Crystal & Space group & System & Theory & Result \\
\hline
W2Mo2S3Se5 & P3m1 & at 6 GPa & PBE+D3(BJ) & calculated energy band gap 0.31 eV \\
BInN$_2$ & R3m & at 2.5 GPa & optB88-vdW & mean atomic volume 10.6 Å³ per atom \\
Ni2Ge & Pnma & -2% biaxial strain in the (100) plane & WC & mean atomic volume 11.5 Å³ per atom \\
B$_4$Fe$_2$NiPt & Pm & -2% (001) biaxial strain & SevenNet-l3i5 (machine-learned potential) & ΔE vs. the undeformed cell 8.835 meV atom⁻¹; mean in-plane stress (negative in compression) -8.045 GPa \\